Computed values

According to transition-state theory on r2SCAN+rVV10, the reaction Ti-O + H2 → Ti-H + H-O of one molecule with one Ti-O bond in amorphous SrTiO3 (at one 1.99 Å bond picked as typical, with the attacked Ti bonded to 5 O, and the leaving O to 2 Ti and 2 Sr at angles of 86°, 97° and 101° to the bond) (remark: not checked against measurements; a learned potential made the glass; other bonds change too; reducing the cations instead may be far more favourable; includes the molecule's move from another atom, where it may react more easily; rough, as the saddle's unstable mode wasn't resolved; no tunnelling or back reaction) has a log10 of the prefactor in s⁻¹ (including the zero-point term, 25 °C) of 13.3, a log10 of the prefactor in s⁻¹ (including the zero-point term, 400 °C) of 13.0 and a log10 of the prefactor in s⁻¹ (including the zero-point term, 900 °C) of 12.8.
According to transition-state theory on r2SCAN+rVV10, the reaction Si-O + HBr → Si-Br + H-O of one molecule with one Si-O bond in fluorosilicate glass (SiOF) with 7% F (modelled as Si36F8O68) (at one 1.63 Å bond picked for a low product, with the attacked Si bonded to 4 O, and the leaving O to 2 Si at an angle of 128° to the bond) (remark: not checked against measurements; the glass is a bond-switching model; the highest of 2 saddles; no tunnelling or back reaction) has a log10 of the prefactor in s⁻¹ (including the zero-point term, 900 °C) of 11.8.
At the transition-state theory on r2SCAN+rVV10 level, the reaction Si-O + HBr → Si-Br + H-O of one molecule with one Si-O bond in BPSG (Si28B6P4O75 model, Si:B:P = 14:3:2) (at one 1.6 Å bond selected for low product energy, attacked Si coordinated by 4 O, leaving O by 1 B and 1 Si, Si–O–B angle 140°) (remark: not checked against measurements; the glass is a bond-switching model; rough, as the saddle's unstable mode wasn't resolved; no tunnelling or back reaction) shows a log10 of the prefactor in s⁻¹ (including the zero-point term, 25 °C) of 10.3, a log10 of the rate constant in s⁻¹ (once the molecule is beside the bond, 400 °C) of -2.6, a log10 of the rate per bond in s⁻¹ (in equilibrium with the gas at 1 bar, 400 °C) of -7.2, a log10 of the prefactor in s⁻¹ (including the zero-point term, 400 °C) of 10.8, a log10 of the rate constant in s⁻¹ (once the molecule is beside the bond, 900 °C) of 3.2 and a log10 of the rate per bond in s⁻¹ (in equilibrium with the gas at 1 bar, 900 °C) of -1.9.
According to transition-state theory on r2SCAN+rVV10, the reaction Zn-O + NH3 → Zn-NH2 + H-O of one molecule with one Zn-O bond in Zn2SiO4 in non-crystalline form (one representative site: d(Zn–O) = 2.07 Å, attacked Zn neighbors 4 O, leaving O neighbors 1 Si + 3 Zn, ∠Zn–O–X = 98°, 113°, 121° from this bond) (remark: not checked against measurements; a learned potential made the glass; other bonds change too; includes the molecule's move from another atom, where it may react more easily; rough, as the saddle's unstable mode wasn't resolved; no tunnelling or back reaction) has a log10 of the prefactor in s⁻¹ (including the zero-point term, 25 °C) of 14.7 and a log10 of the prefactor in s⁻¹ (including the zero-point term, 400 °C) of 13.7.
At the transition-state theory on r2SCAN+rVV10 level, the reaction Si-H + CH3OH → Si-OCH3 + H2 of one molecule with one Si-H bond in amorphous Si40C44H60 (SiC:H, [H] = 42 at.%) (at one 1.49 Å Si–H bond selected for a low transition-state energy, attacked Si coordinated by 1 H and 3 C, leaving H by 1 Si) (remark: not checked against measurements; the glass is a bond-switching model; no tunnelling or back reaction) shows a log10 of the prefactor in s⁻¹ (including the zero-point term, 25 °C) of 13.8, a log10 of the rate constant in s⁻¹ (once the molecule is beside the bond, 400 °C) of 1.2, a log10 of the rate per bond in s⁻¹ (in equilibrium with the gas at 1 bar, 400 °C) of -3.7, a log10 of the prefactor in s⁻¹ (including the zero-point term, 400 °C) of 12.6, a log10 of the rate constant in s⁻¹ (once the molecule is beside the bond, 900 °C) of 5.7 and a log10 of the rate per bond in s⁻¹ (in equilibrium with the gas at 1 bar, 900 °C) of -0.1.
At the transition-state theory on r2SCAN+rVV10 level, the reaction Zr-O + H2S → Zr-SH + H-O of one molecule with one Zr-O bond in amorphous ZrO2 (at one 2.18 Å bond picked as typical, with the attacked Zr bonded to 7 O, and the leaving O to 3 Zr at angles of 102° and 103° to the bond) (remark: not checked against measurements; a learned potential made the glass; other bonds change too; the attacked bond doesn't fully break; a higher saddle may lie on the way; no tunnelling or back reaction) shows a log10 of the prefactor in s⁻¹ (including the zero-point term, 25 °C) of 14.0, a log10 of the prefactor in s⁻¹ (including the zero-point term, 400 °C) of 13.4 and a log10 of the prefactor in s⁻¹ (including the zero-point term, 900 °C) of 13.3.